Q: What does SevenNet-0 (machine-learned potential) give for Fe2Ni3Cu [#123] (ε_biax = +0.75% in the (110) plane)?
A: The energy relative to the unstrained structure is 0.480 meV per atom and the avg. in-plane stress (+ = tension) is 0.910 GPa.

Q: What does r²SCAN give for Ag3NO3Se [#161] (+0.5% strain applied along the [1-100] axis)?
A: The energy relative to the unstrained structure is 0.020 meV per atom and the applied uniaxial stress (σ > 0 for tension) is 0.134 GPa.

Task: estimate the MACE-MPA-0 (machine-learned potential) result for Fe3Ir3Co8 [Cmmm] (+3% uniaxial strain along [010], other dimensions held).
Answer: energy relative to the unstrained structure 8.545 meV per atom and applied uniaxial stress (σ > 0 for tension) 7.476 GPa

Q: What does LDA give for L12 TiCo3 [#221] (ε_biax = +3% in the (110) plane) (remark: doubtful)?
A: The energy relative to the unstrained structure is 28.38 meV per atom and the avg. in-plane stress (+ = tension) is 13.61 GPa.

Q: What does CHGNet 0.3.0 (machine-learned potential) give for TiW2CrN4 [#156] (ε_biax = -1.2% in the (0001) plane)?
A: The energy relative to the unstrained structure is 3.088 meV per atom and the avg. in-plane stress (+ = tension) is -4.442 GPa.

Q: What does CHGNet 0.3.0 (machine-learned potential) give for MgMoF6 [#163] (ε_biax = -0.8% in the (0001) plane)?
A: The energy relative to the unstrained structure is 0.272 meV per atom and the avg. in-plane stress (+ = tension) is -0.413 GPa.

Q: What does GGA-PBEsol give for Cd6S2Se3Te [#6] (+0.8% strain applied along the [001] axis)?
A: The energy relative to the unstrained structure is 0.270 meV per atom and the applied uniaxial stress (σ > 0 for tension) is 0.478 GPa.

Task: estimate the PET-OMat-S (machine-learned potential) result for Mn2TiS4 [#8] ((001) in-plane biaxial strain of +1.6%, no out-of-plane cell relaxation).
Answer: energy relative to the unstrained structure 2.145 meV per atom and avg. in-plane stress (+ = tension) 1.327 GPa

Q: What does GGA-PBEsol give for Ga4SbAs3 [Cm] (+3% uniaxial strain along [001])?
A: The energy relative to the unstrained structure is 6.763 meV per atom and the applied uniaxial stress (σ > 0 for tension) is 2.994 GPa.

Q: What does SevenNet-0 (machine-learned potential) give for bilayer nickelate La3Ni2O6 (ε_biax = -1.2% in the (001) plane)?
A: The energy relative to the unstrained structure is 2.537 meV per atom and the avg. in-plane stress (+ = tension) is -2.411 GPa.

Task: estimate the GFN1-xTB (tight binding) result for Bi3Se4 [R-3m] (-1% biaxial strain in the (0001) plane) (remark: doubtful: it relaxed to a cell whose proportions differ from the given one's by over 8%).
Answer: energy relative to the unstrained structure 1.453 meV per atom and avg. in-plane stress (+ = tension) -0.755 GPa

Task: estimate the GGA-PBEsol result for D03 Fe3Ge (ε_biax = +2% in the (110) plane) (remark: doubtful).
Answer: energy relative to the unstrained structure 10.64 meV per atom

Q: What does MACE-MPA-0 (machine-learned potential) give for Ti3Fe2Pd [#123] ((001) in-plane biaxial strain of +3%, no out-of-plane cell relaxation)?
A: The energy relative to the unstrained structure is 23.09 meV per atom and the avg. in-plane stress (+ = tension) is 8.261 GPa.

Q: What does PET-MAD-S 1.6 (machine-learned potential) give for W2O5 [#15] (ε_biax = -1% in the (001) plane)?
A: The energy relative to the unstrained structure is 3.019 meV per atom and the avg. in-plane stress (+ = tension) is -3.739 GPa.

Q: What does HSE give for Au2Ag6Bi [#71] (shear strain of +2.25% between the [100] and [001] directions)?
A: The energy relative to the unstrained structure is 1.190 meV per atom and the shearing stress (τ) is 0.872 GPa.

Task: estimate the PET-OMAD-S (machine-learned potential) result for Hf5Pd [#65] (ε = +1% along [100], all other strain components zero).
Answer: energy relative to the unstrained structure 1.101 meV per atom and applied uniaxial stress (σ > 0 for tension) 1.738 GPa

Q: What does GGA-PBEsol give for VCu8 [#139] (ε = +4.5% along [001], all other strain components zero) (remark: not the ground state; doubtful)?
A: The energy relative to the unstrained structure is 13.00 meV per atom.

Task: estimate the rev-vdW-DF2 result for Te3As4 [#166] (+3% strain applied along the [0001] axis).
Answer: energy relative to the unstrained structure 2.292 meV per atom and applied uniaxial stress (σ > 0 for tension) 0.914 GPa

Q: What does MACE-MPA-0 (machine-learned potential) give for CdMnS2 [#8] (ε_biax = -1% in the (100) plane)?
A: The energy relative to the unstrained structure is 1.167 meV per atom and the avg. in-plane stress (+ = tension) is -0.768 GPa.

Task: estimate the EAM (force field) result for FeCo3Pd [#2] (+0.5% strain applied along the [010] axis).
Answer: energy relative to the unstrained structure 0.102 meV per atom and applied uniaxial stress (σ > 0 for tension) 0.606 GPa

Task: estimate the SevenNet-0 (machine-learned potential) result for cubic SrMn7O12 (ε_biax = -1% in the (001) plane).
Answer: energy relative to the unstrained structure 0.831 meV per atom and avg. in-plane stress (+ = tension) -1.255 GPa

Q: What does GGA-PBEsol give for CsPdO6Br [#149] (ε_biax = +1.5% in the (11-20) plane)?
A: The energy relative to the unstrained structure is 2.041 meV per atom and the avg. in-plane stress (+ = tension) is 1.410 GPa.

Task: estimate the PET-MAD-S 1.6 (machine-learned potential) result for MgTaAu6 [P4/mmm] (+2.4% biaxial strain in the (100) plane).
Answer: energy relative to the unstrained structure 3.769 meV per atom and avg. in-plane stress (+ = tension) 1.238 GPa

Q: What does GGA-PBEsol give for Rb3NbO4 [#121] (ε_biax = +3% in the (100) plane)?
A: The energy relative to the unstrained structure is 4.540 meV per atom and the avg. in-plane stress (+ = tension) is 1.041 GPa.